Computed values

Calculations on Ruddlesden-Popper strontium orthotitanate [I4/mmm, #139] (+1.5% equibiaxial strain in (001)) with vdW-DF-cx (remark: doubtful: the differences between the cells may be largely numerical noise or rounding) yield an effective mass of electrons of 0.61 m_0. Calculations on W2Mn3Co [R-3m] with OFR2 yield a calculated energy gap of 0.00 eV. Calculations on tungsten mononitride (WN) [I4_1md, #109] with r2SCAN+SOC yield a DOS near E_F (about ±0.2 eV) of 0.369 states/eV per atom and a ⟨v_F⟩ of 5.748 10⁵ m/s. Calculations on Mg4CuPdGe2 [P-6m2, #187] with HSE06 yield a DOS near E_F (about ±0.2 eV) of 0.261 states/eV per atom. With TPSS, we obtain for InCuPbS3 [Cmcm, #63] a calculated E_g (direct) of 0.781 eV. With PET-OMat-S (machine-learned potential), we obtain for FeRuPt4Ni4 [P4mm, #99] a cell volume per atom of 13.2 Å3/atom. Calculations on MgZn6Se5Te2 [R3m] with SCAN+rVV10 (remark: doubtful: it includes the strain energy of another functional's geometry) yield a ΔE_f of -0.71 eV per atom. With r2SCAN, we obtain for RuZr5N5 [C2/m] (-1.5% uniaxial strain along [100]) (remark: doubtful) an energy difference ΔE with respect to the unstrained lattice of 1.682 meV atom⁻¹. With r2SCAN, we obtain for CuPt-ordered Ga2PAs [R3m] (at 0.5 GPa) an effective mass of electrons of 0.14 m_0. With PET-MAD-S 1.6 (machine-learned potential), we obtain for Pt2In [Fm-3m, #225] (pressure: 15 GPa) a H − H(P63/mmc) of 394.2 meV atom⁻¹. Calculations on NaBrF2 [R-3m, #166] (-3.6% equibiaxial strain in (0001)) with DD-RSH-CAM yield a strong-absorption onset (α = 10 μm⁻¹) of 9.325 eV, a reflectance (589 nm) of 4.054 %, a n(589 nm) of 1.504, an extinction coefficient κ (λ = 589 nm) of 0.000, a n(193 nm) of 1.631 and an extinction coefficient κ (λ = 193 nm) of 0.002. Calculations on carbon disulphide (CS2) [Pbcn, #60] with rVV10 yield a cell volume per atom of 25.3 Å3/atom. Calculations on C28H14Cl2N4 [P-1, #2] (+1.5% equibiaxial strain in (001)) with r2SCAN+D3(BJ) (remark: without LO-TO splitting) yield a highest-frequency Γ mode without LO–TO splitting of 3203 cm^-1. Calculations on Ti3Fe2Pd [P4/mmm, #123] with SG4 yield a cell volume per atom of 13.4 Å3/atom. Calculations on BaAl2ZrO6 [P4/mmm, #123] with r2SCAN yield a D_calc of 6.008 g cm⁻³, a nearest-neighbor distance averaged over all atoms of 1.998 Å, a lattice parameter a of 3.744 Å, a c lattice constant of 7.462 Å and an avg. NN distance at the Zr site (12 neighbors) of 2.519 Å. Calculations on carbon dioxide-III with r2SCAN+D3(BJ) yield a directionally averaged hole effective mass (harmonic mean) of 2.705 m_0. With LDA, we obtain for ordered WSe1.25Te0.75 [P3m1, #156] (+2% equibiaxial strain in (0001)) a cell volume per atom of 21.7 Å3/atom. Calculations on TaRuCo2 [I4/mmm, #139] (+1.6% equibiaxial strain in (001)) with PBEsol yield a DOS near E_F (about ±0.2 eV) of 0.947 states/eV per atom, a ⟨v_F⟩ of 2.684 10⁵ m/s, an energy difference ΔE with respect to the unstrained lattice of 9.319 meV atom⁻¹ and an average in-plane stress (tensile positive) of 7.141 GPa. Calculations on NbWMoSe6 [P3m1, #156] with rVV10 (remark: without LO-TO splitting) yield a highest-frequency Γ mode without LO–TO splitting of 318 cm^-1. Calculations on cesium hexafluoromanganate(IV) (Cs2MnF6) [P-3m1, #164] with LDA yield a cell volume per atom of 16.1 Å3/atom. With PBEsol, we obtain for Ag5CoSn2 [R3m] a net magnetic moment μ of 0.12 μB per atom. With MACE-MPA-0 (machine-learned potential), we obtain for MnWB [P4/mbm] a ΔE_f of -0.32 eV per atom. Calculations on MgTaRu2 [Fm-3m, #225] with PBEsol yield a cell volume per atom of 14.9 Å3/atom. With HSEsol+SOC, we obtain for ZrAu4 [I4/m, #87] (under biaxial strain of +2% in the (001) plane, other dimensions fixed) a DOS near E_F (about ±0.2 eV) of 0.233 states/eV per atom, an energy difference ΔE with respect to the unstrained lattice of 14.90 meV atom⁻¹ and an average in-plane stress (tensile positive) of 6.428 GPa. With r2SCAN, we obtain for Ti6Bi2O [C2/m, #12] a DOS near E_F (about ±0.2 eV) of 0.844 states/eV per atom. Calculations on Co3NiCu2 [P4mm, #99] with revTPSS yield a calculated energy gap of 0.00 eV. With HSE06+D3, we obtain for C12H12P2S2 [P-1, #2] (pressure: 3 GPa) a cell volume per atom of 9.5 Å3/atom. Calculations on C20H19NO4 [P-1, #2] with non-SCC DFTB+LJ (tight binding) yield a calculated E_g (direct) of 2.321 eV. With r2SCAN, we obtain for Cu3Co4Ni5 [Pmm2, #25] (pressure: 20 GPa) a net magnetic moment μ of 0.85 μB per atom. Calculations on CdZn2STe2 [C222, #21] with MACE-MPA-0 (machine-learned potential) (remark: without LO-TO splitting) yield a highest-frequency Γ mode without LO–TO splitting of 230 cm^-1. Calculations on Pt2NiPdSe8 [P-1, #2] (cell parameters taken from Pt2NiPdS8) with r2SCAN yield a DOS near E_F (about ±0.4 eV) of 0.364 states/eV per atom. With LDA, we obtain for C6H18Si2Se [C2/c] a calculated E_g (direct) of 4.070 eV.